We ran r2SCAN+rVV10 on a free-standing (-111) film of 6 cation layers cut from monoclinic (P21/c) HfO2 (bare, doped with 1 Ca for Hf and 1 O vacancy per 44 Å² cell, dopants in the second cation layer) (remark: not checked against measurements) and found that its solution energy (taking up rock-salt CaO and giving off monoclinic HfO2) is 1.272 eV per Ca and its dopant-induced shift in the vacuum-level step ΔE_vac (dopant side minus far side) is -0.41 eV.